DFT results

With r²SCAN + SOC, we obtain for negative charge carriers (e⁻) in Ag2As3 (C2/m) (remark: The undoped crystal's own electrons and holes change the coefficient by 10 μV/K or more up to 10¹⁹ per cm³ at 600 K and up to 10¹⁹ at 900 K, and the second set's often at heavier doping and lower temperature too. Those values hang on the gap, and on giving electrons and holes the same relaxation time. r2SCAN usually makes a gap too narrow. HSE06 gives these bands a gap of 0.75 eV) a Seebeck coefficient (1e+18 cm⁻³ doping, 300 K) of -459 μV/K, a Seebeck coefficient (1e+19 cm⁻³ doping, 300 K) of -264 μV/K, a Seebeck coefficient (1e+20 cm⁻³ doping, 300 K) of -95 μV/K and a Seebeck coefficient (1e+21 cm⁻³ doping, 300 K) of -24 μV/K.
Calculations on holes in the valence band of wolframite-type ScTaO4 with HSE06 + SOC yield a Seebeck coefficient (1e+18 cm⁻³ doping, 300 K) of 730 μV/K, a Seebeck coefficient (1e+19 cm⁻³ doping, 300 K) of 532 μV/K, a Seebeck coefficient (1e+20 cm⁻³ doping, 300 K) of 337 μV/K and a Seebeck coefficient (1e+21 cm⁻³ doping, 300 K) of 166 μV/K.
With r²SCAN + SOC, we obtain for negative charge carriers (e⁻) in GaAl3O6 (R-3) a Seebeck coefficient (1e+18 cm⁻³ doping, 300 K) of -373 μV/K, a Seebeck coefficient (1e+19 cm⁻³ doping, 300 K) of -185 μV/K and a Seebeck coefficient (1e+20 cm⁻³ doping, 300 K) of -55 μV/K.
With r²SCAN + SOC, we obtain for negative charge carriers (e⁻) in AlTa3(PO4)6 (R3) (remark: The electrons are so heavy that they may hop rather than move in bands, which the calculation assumes) a Seebeck coefficient (1e+18 cm⁻³ doping, 300 K) of -705 μV/K, a Seebeck coefficient (1e+19 cm⁻³ doping, 300 K) of -506 μV/K, a Seebeck coefficient (1e+20 cm⁻³ doping, 300 K) of -309 μV/K and a Seebeck coefficient (1e+21 cm⁻³ doping, 300 K) of -119 μV/K.
Calculations on holes in the valence band of paraelectric Sn2P2S6 with r²SCAN + SOC yield a Seebeck coefficient (1e+18 cm⁻³ doping, 300 K) of 596 μV/K, a Seebeck coefficient (1e+19 cm⁻³ doping, 300 K) of 398 μV/K, a Seebeck coefficient (1e+20 cm⁻³ doping, 300 K) of 205 μV/K and a Seebeck coefficient (1e+21 cm⁻³ doping, 300 K) of 65 μV/K.
With r²SCAN + SOC, we obtain for electrons in Ba2HfSe2S2 (I4/mmm) (remark: The undoped crystal's own electrons and holes change the coefficient by 10 μV/K or more up to 10¹⁸ per cm³ at 900 K, and the second set's often at heavier doping and lower temperature too. Those values hang on the gap, and on giving electrons and holes the same relaxation time. r2SCAN usually makes a gap too narrow. HSE06 gives these bands a gap of 1.27 eV) a Seebeck coefficient (1e+18 cm⁻³ doping, 300 K) of -447 μV/K, a Seebeck coefficient (1e+19 cm⁻³ doping, 300 K) of -249 μV/K and a Seebeck coefficient (1e+20 cm⁻³ doping, 300 K) of -68 μV/K.
Calculations on holes in Y2MoO6 (C2/c) with r²SCAN + SOC yield a Seebeck coefficient (1e+18 cm⁻³ doping, 300 K) of 658 μV/K, a Seebeck coefficient (1e+19 cm⁻³ doping, 300 K) of 459 μV/K, a Seebeck coefficient (1e+20 cm⁻³ doping, 300 K) of 258 μV/K and a Seebeck coefficient (1e+21 cm⁻³ doping, 300 K) of 41 μV/K.
Calculations on holes in the valence band of RbAuI3 (C2/m) with r²SCAN + SOC (remark: The undoped crystal's own electrons and holes change the coefficient by 10 μV/K or more up to 10¹⁹ per cm³ at 600 K and up to 10²⁰ at 900 K, and the second set's often at heavier doping and lower temperature too. Those values, of which some even have their sign reversed, hang on the gap, and on giving electrons and holes the same relaxation time. r2SCAN usually makes a gap too narrow. HSE06 gives these bands a gap of 0.79 eV) yield a Seebeck coefficient (1e+18 cm⁻³ doping, 300 K) of 510 μV/K, a Seebeck coefficient (1e+19 cm⁻³ doping, 300 K) of 317 μV/K, a Seebeck coefficient (1e+20 cm⁻³ doping, 300 K) of 152 μV/K and a Seebeck coefficient (1e+21 cm⁻³ doping, 300 K) of 39 μV/K.
With r²SCAN + SOC, we obtain for holes in the valence band of Hf2RuPdSb2 (I-42d) (remark: The undoped crystal's own electrons and holes change the coefficient by 10 μV/K or more up to 10¹⁸ per cm³ at 900 K, and the second set's often at heavier doping and lower temperature too. Those values hang on the gap, and on giving electrons and holes the same relaxation time. HSE06 gives these bands a gap of 1.12 eV) a Seebeck coefficient (1e+18 cm⁻³ doping, 300 K) of 567 μV/K, a Seebeck coefficient (1e+19 cm⁻³ doping, 300 K) of 370 μV/K, a Seebeck coefficient (1e+20 cm⁻³ doping, 300 K) of 185 μV/K and a Seebeck coefficient (1e+21 cm⁻³ doping, 300 K) of 64 μV/K.
Calculations on negative charge carriers (e⁻) in CuInS2 (Pna21) with HSE06 + SOC yield a Seebeck coefficient (1e+18 cm⁻³ doping, 300 K) of -254 μV/K, a Seebeck coefficient (1e+19 cm⁻³ doping, 300 K) of -95 μV/K and a Seebeck coefficient (1e+20 cm⁻³ doping, 300 K) of -26 μV/K.
With r²SCAN + SOC, we obtain for holes in the valence band of CaAgP (P-62m) (remark: The undoped crystal's own electrons and holes change the coefficient by 10 μV/K or more up to 10¹⁸ per cm³ at 300 K, up to 10¹⁹ at 600 K and up to 10¹⁹ at 900 K, and the second set's often at heavier doping and lower temperature too. Those values hang on the gap, and on giving electrons and holes the same relaxation time. r2SCAN usually makes a gap too narrow. HSE06 gives these bands a gap of 0.18 eV) a Seebeck coefficient (1e+18 cm⁻³ doping, 300 K) of 56 μV/K, a Seebeck coefficient (1e+19 cm⁻³ doping, 300 K) of 91 μV/K and a Seebeck coefficient (1e+20 cm⁻³ doping, 300 K) of 36 μV/K.
Calculations on holes in the valence band of Ag2ZnSiO4 (Pc) with HSE06 + SOC yield a Seebeck coefficient (1e+18 cm⁻³ doping, 300 K) of 756 μV/K, a Seebeck coefficient (1e+19 cm⁻³ doping, 300 K) of 558 μV/K, a Seebeck coefficient (1e+20 cm⁻³ doping, 300 K) of 361 μV/K and a Seebeck coefficient (1e+21 cm⁻³ doping, 300 K) of 172 μV/K.